With r2SCAN, we obtain for V2O11Se3 (P21/c) a NN V–O separation of 1.56 Å and a NN Se–O separation of 1.67 Å.
Calculations on Zr2USe6 (P-31m) with r²SCAN+rVV10 yield a NN Zr–Se separation of 2.70 Å and a NN U–Se separation of 2.81 Å.
Calculations on Zn2Ag7Mg3 (I4/mmm) with r2SCAN yield a NN Ag–Zn separation of 2.81 Å, a NN Mg–Ag separation of 2.81 Å and a shortest Ag–Ag bond length of 2.91 Å.
With r2SCAN, we obtain for Pd6Ca2Sb (C2/m) a NN Pd–Sb separation of 2.57 Å and a NN Ca–Pd separation of 3.00 Å.